First-principles data

## Ca2SnN (Cmcm)
r2SCAN results
states at Fermi level with spin-orbit coupling: 0.17 per eV per atom

## Pd3PtCu3 (R-3)
r2SCAN results
states at Fermi level with spin-orbit coupling: 0.81 per eV per atom

## CaNi2Sb (R-3m)
r2SCAN results
states at Fermi level with spin-orbit coupling: 0.57 per eV per atom

## HfFeNiAl (F-43m)
r2SCAN results
states at Fermi level with spin-orbit coupling: 0.43 per eV per atom
cohesive energy with spin-orbit coupling: 5.13 eV/atom

## Y4SnC2S (P-6m2)
r2SCAN results
states at Fermi level with spin-orbit coupling: 0.17 per eV per atom

## VRh2Ir (Amm2)
r2SCAN results
states at Fermi level with spin-orbit coupling: 0.49 per eV per atom
cohesive energy with spin-orbit coupling: 5.86 eV/atom

## Co2Rh2Ir3 (C2/m)
r2SCAN results
states at Fermi level with spin-orbit coupling: 1.02 per eV per atom
cohesive energy with spin-orbit coupling: 5.55 eV/atom

## Ba2PtZn3Ga4 (P-4m2)
r2SCAN results
states at Fermi level with spin-orbit coupling: 0.41 per eV per atom

## TiAgAuZn (F-43m)
r2SCAN results
states at Fermi level with spin-orbit coupling: 0.48 per eV per atom

## Nb2AuGa (P4/mmm)
r2SCAN results
states at Fermi level with spin-orbit coupling: 0.61 per eV per atom

## LuPtSn (P-62m)
r2SCAN results
states at Fermi level with spin-orbit coupling: 0.28 per eV per atom

## Ir3Ga2S2 (R-3m)
r2SCAN results
states at Fermi level with spin-orbit coupling: 0.55 per eV per atom